Computed values

PtSrSe2 (space group C2/m, #12); r2SCAN; crystal density 6.91 g/cm^3; energy relative to competing phases 69 meV atom⁻¹; atomization energy per atom 4.45 eV/atom